Calculated properties

| Formula | System | Method | Remark | C_Q(¹⁷O) [MHz] |
|---|---|---|---|---|
| amorphous Ga-Zn mixed oxide with a molar Ga-to-Zn ratio of 5:1 | O atom (bonded to 3 Ga; 2.76 Å from the defect) (the lower in coupling of 2 such) at an O vacancy holding one H (charge -1; as H on metal; the missing O was bonded to 3 Ga; nearest metals Ga at 1.6 Å, Ga at 2.1 Å, Ga at 2.2 Å, Zn at 3.2 Å and Ga at 3.6 Å) | LAK on r2SCAN geometries | such values missed their lab check; a learned potential made the glass; metals trap two of the electrons | 5.41 |